First-principles data

PBEsol with a finer k-mesh on r2SCAN+rVV10 geometries predicts that an MFM capacitor at V = 0 (film: Pca21 Hf0.5Zr0.5O2 (111), both electrodes: Ru (0001)) (6 cation planes thick, ordered alloy, hcp Ru strained to fit the film, abrupt single-domain model, polarization counted from cubic fluorite, with Sn in place of all the outermost cations at its top interface) (remark: not checked against measurements) has an energy of the up-polarized state relative to the down-polarized state of -0.39 J m⁻².

HSE06 predicts that an oxygen-site vacancy (V_O) in rhombohedral LaAlO3 (N↑ − N↓ equivalent to 1 μB at q = +1 and 0 μB at q = 0) has a mass-weighted displacement ΔQ between charge states +1 and 0 of 2.02 amu^½ Å and a maximum atomic displacement between charge states +1 and 0 of 0.10 Å.

r2SCAN gives the titanium–nitrogen complex (Ti_In–N_O) in c-In2O3 (charge state +2, at the In site coordinated by 6 O at 2.13–2.23 Å) an O Bader charge (one atom, 3.6 Å from the defect center) of -1.27 e, an average Bader charge of 2 In atoms 3.7 Å from the defect center of 1.94 e, an O Bader charge (one atom, 3.7 Å from the defect center) of -1.27 e, an O Bader charge (one atom, 3.8 Å from the defect center) of -1.27 e, an O Bader charge (one atom, 3.9 Å from the defect center) of -1.27 e and an In Bader charge (one atom, 3.9 Å from the defect center) of 1.89 e.

r2SCAN predicts that polar orthorhombic (Pca21) HfO2 with Mg on 6.25% of the cation sites and Mo on 6.25% of the cation sites (stress-free, one quasi-random Hf28Mg2Mo2O64 cell) (remark: not checked against measurements) has a cell parameter a of 5.246 Å, a b lattice parameter of 5.009 Å and a lattice constant c of 5.049 Å.

PBEsol gives the band of the Zn-C stretch of CH2 bonded to C and Zn (one mode per cell) at the reacting site after the step ZnEt2 → ZnEt* + Et* on pristine Mo(110) slab (slab model with a cell area of 1.1 nm²) (remark: such values missed their lab check in r2SCAN+rVV10; the product may have lower forms) a harm. freq. of 494 1/cm.

HSE06-D3(BJ)//r2SCAN+rVV10 gives the etch step (*N)3SiF + HCl(g) → (*N)2SiClF + *NH (HCl breaking the Si-N back bond) on a-Si3N4 with 4.3 NH2/nm² and 4.3 NH/nm² (cleavage of the 1.74 Å bond of the Si initially coordinated by F at 1.61 Å and N at 1.74, 1.74 and 1.75 Å, cell area 1.16 nm²) (remark: r2SCAN+rVV10 missed its lab check on barriers; a higher saddle may lie on the way; a proton is already shared or passed in the adsorbed state; its edge-sharing tetrahedra may be unusually reactive; one patch of a glass that a learned potential made; one site of one small amorphous model; the saddle covers only a later part of the step; the surface is metastable, as it has a lower form) an E_act (adsorbed reactants → TS) of 2.37 eV.

RPBE//rev-vdW-DF2 gives SiH(CH3)3 adsorbed on the Ir(111) surface precovered with 7.8 × 10^14 Si atoms/cm² (periodic surface cell of 1.03 square nanometres) (remark: the same calculation in rev-vdW-DF2 missed its lab check on clean surfaces) an adsorption energy (negative values indicate binding) of 0.22 eV.

r2SCAN predicts that a freestanding 1.12 nm thick membrane with (101) surface orientation, made of Mo2N (space group I41/amd, #141) (18-layer slab, Mo-terminated on both sides, surface layer 0.94 Å above the next Mo/N layer before relaxation) (remark: not checked against measurements) has an energy ΔE above the bulk crystalline phase (T = 0 K) of 0.380 eV atom⁻¹ and an excess energy normalized by the nominal surface area at 0 K of 2.86 J m⁻².

r2SCAN with a full core hole predicts that an O atom (neighbours Ga at 1.90 Å (which has 4 O), Ga at 1.93 Å (4 O), Ga at 1.97 Å (4 O); 1.5 Å from the defect) at an O vacancy (charge +2; the missing O was bonded to 3 Ga; nearest metals Ga at 1.4 Å, Ga at 2.2 Å, Ga at 2.4 Å, Ga at 3.4 Å and Ga at 3.5 Å) in amorphous In-Ga oxide (In:Ga = 1:5) (remark: such values missed their lab check; a learned potential made the glass; the structure isn't a minimum in HSE06; includes a lasting rearrangement of the glass) has an oxygen K-edge absorption threshold shift ΔE relative to the same atom in the absence of the defect of 0.89 eV and an O K-edge XAS spectral centroid relative to that of the same atom in the absence of the defect of -0.16 eV.

G0W0@ωB97X-D3(BJ)//ωB97X-D3(BJ) gives gaseous Cu(acac)(N2) (name: (acetylacetonato)(dinitrogen)copper) (remark: not checked against measurements) an electron binding energy of occupied level 19, numbered downward from the highest with degenerate levels taken together of 17.3 eV, an electron binding energy of occupied level 20, numbered downward from the highest with degenerate levels taken together of 18.9 eV, an electron binding energy of occupied level 21, numbered downward from the highest with degenerate levels taken together of 20.6 eV, an electron binding energy of occupied level 22, numbered downward from the highest with degenerate levels taken together of 22.2 eV, an electron binding energy of occupied level 23, numbered downward from the highest with degenerate levels taken together of 23.6 eV and an electron binding energy of occupied level 24, numbered downward from the highest with degenerate levels taken together of 24.3 eV.

PBEsol predicts that a Be substitutional in Ag (elemental silver) (remark: this method missed its lab check) has a one third of the trace of the isotropic elastic dipole tensor, Tr(P)/3 (positive if the defect expands the lattice) of -4.6 eV.

r2SCAN+rVV10 gives a free-standing (111) film of 5 cation layers cut from cubic (Fm-3m) ZrO2 (with 2 H2O taken up on each face per 45 Å² cell) (remark: not checked against measurements; the film left that phase as it relaxed, and what it became depends on the search) a separation of cation layers 1 and 2 (layer 1 outermost, mean of the two faces) of 3.116 Å and a separation of cation layers 2 and 3 (layer 1 outermost, mean of the two faces) of 3.048 Å.

ωB97M(2) with measured sublimation enthalpies gives the reaction Ru(hfac)2(CO)2(g) + 7/9 (CH3)3CNH2(g) → Ru(s) + 4 CF3CHO(g) + 13/9 CH3CCH(g) + 7/9 HCN(g) + 2 CO(g) (hfac: hexafluoroacetylacetonate) (remark: the same calculation in ωB97M-V missed its lab check) a ΔH_r at 298 K of 7.67 eV.

r2SCAN ΔSCF on r2SCAN+rVV10 geometries predicts that an F atom (bonded to B; one of 2 alike) of intact adsorbed BF3 on clean GaN(10-10) (coverage = 1.01/nm2) (remark: not checked against measurements; partly dissociated, with a bond stretched by over 18%) has a F 1s core-level shift (CLS) from the line of F bound to B in gas-phase BF3 of -4.33 eV, an initial-state component of the F 1s binding energy shift with respect to F bound to B in gaseous BF3 of -2.30 eV and a final-state relaxation contribution to the F 1s chemical shift from fluorine bonded to boron in the free BF3 molecule of -2.03 eV.

transition-state theory with Eckart tunneling on ωB97M-V//ωB97X-D3(BJ) predicts that the gas-phase abstraction MoO2(acac)2 + CH3 → MoO2(CH3C(O)CHC(CH2)O)(acac) + CH4 (acac: acetylacetonate) (remark: not checked against measurements) has a log10 of the per-collision reaction probability at 100 °C in the high-pressure limit of -8.7, a log10 of the per-collision reaction probability at 200 °C in the high-pressure limit of -8.0, a log10 of the per-collision reaction probability at 300 °C in the high-pressure limit of -7.4 and a log10 of the per-collision reaction probability at 400 °C in the high-pressure limit of -6.9.

PBEsol on r2SCAN geometries predicts that vanadium interstitial in amorphous Ni50Zr50 (largest-void insertion with ionic relaxation, mean of the per-site values) (remark: the same calculation in r2SCAN missed its lab check; a learned potential made the glass; single hops understate the barrier to diffusion) has a minimum migration energy for one hop of 0.84 eV.

rev-vdW-DF2 predicts that the reaction Ta(N(CH3)2)4(NH3)* → Ta(N(CH3)2)4(NH2)* + H* on N-terminated ε-TaN(10-11) (remark: this method missed its lab check) has a forward barrier E_a,fwd, referenced to the adsorbed reactant of 0.49 eV.

PBEsol ΔSCF on r2SCAN+rVV10 geometries predicts that a C atom (bonded to 3 H and In, and to Hf of the surface) of intact adsorbed InMe3 on a-HfO2 (6.7 F/nm²) (coverage = 0.84/nm2) (remark: not checked against measurements; one small patch, and a learned potential made the glass; the surface is metastable, as it has a lower form) has a C 1s core-level shift relative to C bonded to 3 H and In in gas-phase InMe3 of -0.20 eV.

HSE06-D3(BJ)//r2SCAN+rVV10 gives the reaction Li* + en(g) → Li(en)* (en = ethylenediamine) at a top Li atom (originally bonded to 5 F) on LiF (100) surface (in-plane supercell area: 1.18 nm2) (remark: not checked against measurements) a reaction energy of the ligand's uptake of -0.83 eV.

r2SCAN+rVV10 predicts that the etch step (*O)SiF2(CH3) + HF(g) → *OH + SiF3(CH3)(g) (HF breaking the last Si-O back bond) on α-cristobalite SiO2(101) with 4.9 single silanols per nm² (1.63 nm² cell) has a ZPE correction to the activation energy from the adsorbed state of -0.06 eV, a ZPE(TS) − ZPE(separated reactants) of 0.02 eV, a zero-point energy correction to the adsorption energy prior to reaction of 0.08 eV and a zero-point vibrational energy (ZPVE) correction to the reaction energy, with reactants and products at infinite separation of 0.06 eV.

r2SCAN+rVV10 with HSE06 band edges gives a rhodium-for-germanium substitution (Rh_Ge) in Ge4SeS3 (space group P-1, #2) (ordered alloy, 2i site coordinated by 2 S and 1 Se, mean distance 2.48 Å) (remark: a lower state may be missing) a ZPL (e⁻ capture at q = 0) of 0.87 eV, a d_FC (electron capture, initial charge state 0) of 0.31 eV, a mean phonon energy ħω for electron capture at q = 0 of 21 meV, a Huang–Rhys factor (lower bound) for electron capture in the 0 charge state of 14.7, a classical barrier for nonradiative electron capture in the 0 charge state of 0.25 eV and a 300 K emission peak width (FWHM) for capture of a CBM electron by the 0 charge state of 0.31 eV.

r2SCAN+rVV10 predicts that one Re atom on a free-standing octahedral (1T) TiS2 monolayer missing one S atom from its upper face (at the site with the largest binding energy) has an atom height above the monolayer mid-plane of 1.00 Å, a QTAIM charge of Re of 0.53 e, a Hirshfeld moment on Re of 0.01 μB, a total spin magnetic moment of 1 μB, a d_min(Re–S) of 2.25 Å and a d_min(Re–Ti) of 2.39 Å.

PBEsol predicts that rs-MgO (16-f.u. supercell, 8 Mg replaced with Be) (constant-strain, single-domain values at 0 K for one stress-free quasirandom P1 structure, pseudocubic axes ordered a ≤ b ≤ c) (remark: the same calculation in r2SCAN+rVV10 missed its lab check; the rock-salt cell is probably only metastable; the rock-salt cell is far from its ideal form; r2SCAN+rVV10 misses the rise in permittivity seen in real (Be,Mg)O films) has a ⟨ε_s⟩ of 9.36, a static dielectric tensor component ε_bb of 8.82 and a static permittivity ε_c of 9.53.

rev-vdW-DF2 gives SiH4* dissociation to SiH3* + H* over Si-precovered, Si-terminated Mo3Si(110) (17.7 adatoms/nm²) (periodic surface cell of 1.35 square nanometres) (remark: the saddle has no imaginary mode on a rigid slab; the search may have missed a lower arrangement of the layer) a stretched Si-H bond length in the TS geometry (bond breaking) of 1.89 Å, a Bader charge on the adsorbate in the transition state (net) of -0.46 e and a ZPE correction to E_a,fwd of -0.05 eV.